First-principles data

a free-standing (011) film of 8 cation layers cut from polar orthorhombic (Pca21) HfO2, polar axis c, 1×2 cell, with 1 × (OH⁻ added on the positive face and H⁺ added on the negative face) per 74 Å² cell; r2SCAN+rVV10 (remark: not checked against measurements); average Bader charge per cation in cation layer 7 from the P+ surface: 2.66 e; average Bader charge per cation in cation layer 8 from the P+ surface: 2.60 e
a free-standing (0001) film of 7 cation layers cut from wurtzite (P63mc) AlN, bare; r2SCAN+rVV10 (remark: not checked against measurements; it may have no barrier to the lower form; only metastable); average Bader charge per cation in cation layer 7 from the P+ surface: 2.42 e
a free-standing (001) film of 8 cation layers cut from polar orthorhombic (Pca21) ZrO2, polar axis c, with 1 × (OH⁻ added on the positive face and H⁺ added on the negative face) per 27 Å² cell; r2SCAN+rVV10 (remark: not checked against measurements); average Bader charge per cation in cation layer 7 from the P+ surface: 2.68 e; average Bader charge per cation in cation layer 8 from the P+ surface: 2.63 e
a free-standing (110) film of 14 cation layers cut from zinc blende (F-43m) ZnO, indexed on a 4.5 × 4.5 × 4.5 Å cell, bare; r2SCAN+rVV10 (remark: not checked against measurements); layer-averaged cation Bader charge (cation layer 7 from the surface, mean of top and bottom): 1.26 e
isolated slab with 8 metal-atom layers built from bulk P42/nmc Hf0.5Zr0.5O2 in the (112) orientation, indexed using lattice parameters 3.6, 3.6 and 5.2 Å, alternating planes of hafnium and zirconium, uptake of 1 HF per 37 Å² cell on each face; r2SCAN+rVV10 (remark: not checked against measurements; it may have no barrier to the lower form; sensitive to the arrangement of H; only metastable); average Bader charge per cation in cation layer 7 from the higher-E_vac surface: 2.65 e; average Bader charge per cation in cation layer 8 from the higher-E_vac surface: 2.66 e